Formula	Case	Theory	Remark	Shortest bond from adsorbate Hf to surface Ru [Å]
HfI$_4$ adsorbed on the clean Ru(0001) surface	undissociated, 0.99 molecules/nm²	rev-vdW-DF2	partly dissociated, with a bond stretched by over 18%	2.44